DFT results

HSE06 predicts that C_Te + V_Te (same atomic plane) in a free-standing 2H-MoTe2 ML (remark: not checked against measurements) has a binding energy E_b (neutral pair from neutral constituents, isolated defects minus complex) of 0.03 eV.
RPBE predicts that Si on W's site paired with one W vacancy in WSi2 [I4/mmm] (remark: not checked against measurements; may not be converged with the cell's size) has a binding energy E_b (W vacancy and Si on W's site, isolated defects minus complex) of 0.36 eV.